Calculated properties

Calculations on substitutional hafnium on the yttrium site (HfY) in intermetallic YPdZn [P31m, No. 157] (1 in 9) with HSE06 yield a density of states within about 0.4 eV of the Fermi level of 0.564 states/eV per atom.
With MS-PBEl, we obtain for A15 Mo3Pt [Pm-3n, No. 223] a density of states within about 0.4 eV of the Fermi level of 1.003 states/eV per atom.
Calculations on ZrV15C8S8 [P3m1] with HSE06 yield a density of states within about 0.4 eV of the Fermi level of 0.441 states/eV per atom.
With r²SCAN, we obtain for the neutral aluminum self-interstitial (Al_{i}) in intermetallic Y2Cu3Zn4Al [P-4m2, No. 115] (40-atom cell) a density of states within about 0.4 eV of the Fermi level of 0.475 states/eV per atom.
Calculations on a substitutional nickel dopant (NiMn) (site 1 of 2) in Mn [P6_3/mmc, No. 194] (16.7% Ni) with r²SCAN (remark: doubtful: the average over energy may be far from the value at the Fermi level itself, and can even change the other way) yield a density of states within about 0.4 eV of the Fermi level of 1.302 states/eV per atom.
With PBEsol+D3(BJ), we obtain for a neutral O interstitial in BaCu [R-3m] (28-atom cell) (remark: doubtful: the average over energy may be far from the value at the Fermi level itself, and can even change the other way) a density of states within about 0.4 eV of the Fermi level of 0.718 states/eV per atom.
Calculations on substitutional zirconium on the lanthanum site (ZrLa) (site 1 of 2) in intermetallic Ca3La3Sn4 [Amm2, No. 38] (1 in 9) with AM05 yield a density of states within about 0.4 eV of the Fermi level of 0.664 states/eV per atom.
Calculations on Sc5InAl2 [I4/mcm] with PBEsol yield a density of states within about 0.4 eV of the Fermi level of 1.058 states/eV per atom.
With r2SCAN+SOC, we obtain for substitutional beryllium on the aluminum site (Be_{Al}) (site 2 of 2) in D022 VAl3 (1 in 27) a density of states within about 0.4 eV of the Fermi level of 0.293 states/eV per atom.
With HISS, we obtain for substitutional nitrogen on the sulfur site (NS) (site 2 of 4) in Hf2S2SeTe [P1, No. 1] (1 in 8) a density of states within about 0.4 eV of the Fermi level of 0.166 states/eV per atom.
With HSE12s, we obtain for Cd substituting for Al in A15 Nb3Al [Pm-3n] (25% Cd) a density of states within about 0.4 eV of the Fermi level of 1.007 states/eV per atom.
With HSE06, we obtain for platinum gold antimonide (Pt3AuSb8) [R-3, No. 148] a density of states within about 0.4 eV of the Fermi level of 0.255 states/eV per atom.
With PBEsol, we obtain for intermetallic RuZnSn4 [I4/mcm, No. 140] (remark: doubtful: the k-mesh, or the interpolation on it, may be too coarse) a density of states within about 0.4 eV of the Fermi level of 0.300 states/eV per atom.
With r²SCAN, we obtain for MgSn3 [I4/mmm] a density of states within about 0.4 eV of the Fermi level of 0.473 states/eV per atom.
Calculations on a neutral arsenic vacancy (VAs) in NaCl-type InAs (32-atom cell) with HSE12s yield a density of states within about 0.4 eV of the Fermi level of 0.379 states/eV per atom.
Calculations on substitutional nitrogen on the oxygen site (NO) in ruthenium oxide (RuO2) [P4_2/mnm, No. 136] (1 in 16) with rVV10 yield a density of states within about 0.4 eV of the Fermi level of 0.679 states/eV per atom.